First-principles data

r2SCAN+rVV10 gives triclinic BaAg2GeTe3S (space group #1) a volume of 29.8 Å³ per atom.
DFT-r2SCAN predicts that orthorhombic MnPd5Cu6 (space group #71) has an energy of formation of -0.16 eV per atom.
r2SCAN+U predicts that triclinic CuNi2SbO6 (space group #1) has a largest spin moment within a sphere of 1.55 μB.
DFT-r2SCAN predicts that orthorhombic BaAuSeF (space group #67) has a bulk over shear modulus of 2.70, a longitudinal sound speed of 3.12 km/s, a transverse sound speed of 1.55 km/s, a mean sound speed of 1.74 km/s, a Debye temperature of 181 K and a minimum lattice thermal conductivity of 0.42 W/(m K).
r2SCAN+rVV10 gives Cu9In11Se20 (space group I-4) an electron density of states mass of 2.7 m_e, an effective density of conduction states at 300 K of 1.1e+20 per cm³, a distance to the next conduction band of 0.23 eV, a hole mass of 2.2 m_e, a hole density of states mass of 2.9 m_e and an effective density of valence states at 300 K of 1.2e+20 per cm³.
DFT-r2SCAN gives tetragonal La2Rh3CuGa4 (space group #115) a width of hyperbolic range of 0.00 eV and a mean interband ε2 from 800 to 2500 nm of 39.
DFT-r2SCAN gives CaVRh2 (space group P4/mmm) a mean interband ε2 from 800 to 2500 nm of 35.
DFT-r2SCAN predicts that orthorhombic La2Cu3In (space group #69) has a mean Bader basin volume (La) of 23.9 Å³, a mean Bader basin volume (Cu) of 21.0 Å³ and a mean Bader basin volume (In) of 28.5 Å³.
r2SCAN+rVV10 gives tetragonal In2BiSe (space group #141) an interband ε2 (0.5 eV) of 32, an interband ε2 (0.75 eV) of 13, an interband ε2 (1 eV) of 23, an interband ε2 (1.25 eV) of 21, an interband ε2 (1.5 eV) of 22 and an interband ε2 (2 eV) of 24.
DFT-HSE06 gives CuHgPu2O8 (space group Pm) a theoretical least direct gap of 2.41 eV.
DFT-r2SCAN gives tetragonal Ba2NiAuN (space group #123) a reflectance (450 nm) of 27 %, a reflectance (550 nm) of 42 %, a reflectance (633 nm) of 43 % and a reflectance (650 nm) of 44 %.
DFT-r2SCAN predicts that NH4BePO4 (space group Pna21) has an electrons per atom (filled shells, O 2p) of 5.1 and a band centre from the valence band top (filled shells, O 2p) of -2.73 eV.
DFT-r2SCAN gives hexagonal Sc6Mn5Al7 (space group #193) an electrons per atom (filled shells, Sc 3d) of 1.8, a band centre from the Fermi level (filled shells, Sc 3d) of -1.45 eV, an electrons per atom (filled shells, Mn 3d) of 5.6, a band centre from the Fermi level (filled shells, Mn 3d) of -2.88 eV, an electrons per atom (filled shells, Al 3p) of 2.7 and a band centre from the Fermi level (filled shells, Al 3p) of -2.78 eV.
r2SCAN+rVV10 predicts that monoclinic K3LiHf2Te6 (space group #12) has a quadrupole coupling size (Hf) of 115 MHz and a highest NQR line (Hf) of 24.5 MHz.
DFT-r2SCAN gives monoclinic Cu2Si (space group #8) a states at the Fermi level per eV per atom of its element (Cu 3d) of 0.086 and a states at the Fermi level per eV per atom of its element (Si 3p) of 0.31.
DFT-r2SCAN gives HfTi5Rh6 (space group Immm) a resistivity times mean free path along worst axis of 22.2 ×10⁻¹⁶ Ω m².
r2SCAN+SOC predicts that monoclinic BaAs (space group #12) has a valence spin splitting of 0.00 meV, a valence spin splitting coefficient α of 0.00 eV Å, a conduction spin splitting of 0.00 meV and a conduction spin splitting coefficient α of 0.00 eV Å.
DFT-r2SCAN predicts that monoclinic Na2SiS3 (space group #14) has a field gradient Vzz (Si) of 3.05 ×10²¹ V/m² and a field gradient's asymmetry (Si) of 0.97.
DFT-r2SCAN predicts that cubic ZrPdAuGa (space group #216) has a reflectance (450 nm) of 40 %, a reflectance (550 nm) of 47 %, a reflectance (633 nm) of 56 % and a reflectance (650 nm) of 57 %.
DFT-r2SCAN predicts that tetragonal Sc5Ir4Si10 (space group #127) has a states at the Fermi level of 0.37 per eV per atom.
DFT-r2SCAN gives monoclinic Ca2Ag3In2 (space group #12) a shear modulus of 13.5 GPa, a Young's modulus of 37.2 GPa, a Poisson ratio of 0.38, a density of 6.24 g/cm³, a hydrostatic bulk modulus of 50.4 GPa and a universal anisotropy index of 6.7.
DFT-r2SCAN predicts that monoclinic MoNiIr (space group #11) has a bulk modulus of 296 GPa.
DFT-r2SCAN predicts that Cs3Y(PO4)2 (space group P21) has a hole mass (along b) of 35 m_e.
r2SCAN+SOC predicts that orthorhombic LiRhTiO4 (space group #74) has a valence spin splitting of 0.00 meV, a valence spin splitting coefficient α of 0.00 eV Å, a conduction spin splitting of 0.00 meV and a conduction spin splitting coefficient α of 0.00 eV Å.